Calculated properties

When ZrRuGe2 (Pbam) is calculated with r²SCAN, the electrons per atom (filled shells, Ge 4p) is 2.7 and the band centre from the Fermi level (filled shells, Ge 4p) is -3.81 eV.

We ran r²SCAN on Y6Ni2Rh (Immm) and found that its colour CIELAB (L*) is 79, its colour CIELAB (a*) is -1, its colour CIELAB (b*) is 4 and its colour CIELAB (C*) is 4.

We ran r²SCAN on La2Ag3AuZn4 (P-4m2) and found that its interband ε2 (0.5 eV) is 109, its interband ε2 (0.75 eV) is 64, its interband ε2 (1 eV) is 42, its interband ε2 (1.25 eV) is 25, its interband ε2 (1.5 eV) is 19 and its interband ε2 (2 eV) is 15.

We ran r²SCAN on Hf3Al2 (P42/mnm) and found that its formation energy is -0.38 eV/atom.

We ran r²SCAN on Hf2Co12Si7 (P-6) and found that its log moment slope with log volume is 2.60 and its hydrostatic bulk modulus is 213 GPa.

When MgV6O5F19 (P1) is calculated with r2SCAN+U+rVV10, the electrons per atom (filled shells, V 3d) is 2.7, the band centre from the valence band top (filled shells, V 3d) is -4.62 eV, the electrons per atom (filled shells, O 2p) is 4.6, the band centre from the valence band top (filled shells, O 2p) is -3.53 eV, the electrons per atom (filled shells, F 2p) is 5.5 and the band centre from the valence band top (filled shells, F 2p) is -4.26 eV.

We ran r²SCAN on Y4Mg3Cu2 (C2/m) and found that its field gradient Vzz (Cu) is 4.36 ×10²¹ V/m², its field gradient's asymmetry (Cu) is 0.10, its quadrupole coupling size (Cu) is 23.2 MHz and its highest NQR line (Cu) is 11.6 MHz.

We ran r²SCAN on Ti3SnCN (P-3m1) and found that its elastic constant (C11) is 310 GPa, its elastic constant (C12) is 73.1 GPa, its elastic constant (C13) is 126 GPa, its elastic constant (C33) is 303 GPa, its elastic constant (C44) is 113 GPa and its elastic constant (C14) is 3.4 GPa.

We ran r²SCAN on RbTbP4O12 (P2_1/c) and found that its field gradient Vzz (Rb) is -3.29 ×10²¹ V/m², its field gradient's asymmetry (Rb) is 0.47, its quadrupole coupling size (Rb) is 10.6 MHz and its highest NQR line (Rb) is 5.49 MHz.

When GaCrSbO6 (P4_2nm) is calculated with r2SCAN+U, the Curie Weiss temperature is 9.7 K.

When BiFeVO5 (P-1) is calculated with r2SCAN+U, the elastic constant (C11) is 113 GPa, the elastic constant (C12) is 36.7 GPa, the elastic constant (C13) is 37.1 GPa, the elastic constant (C22) is 111 GPa, the elastic constant (C23) is 29.8 GPa and the elastic constant (C33) is 113 GPa.

When AgCu3S3 (R-3) is calculated with r²SCAN, the absorption of a small sphere in water (400 to 700 nm) is 13 μm²/μm³ and the absorption of a small sphere in water (700 to 1350 nm) is 26 μm²/μm³.